With an optimally tuned hybrid (PBE-based), we obtain for tetragonal Ag2BeSiTe4 [I-4] a tuned fraction of short-range exact exchange of 32.2 % and a Wannier spread Ω of the orbital used for tuning of 3.13 Å².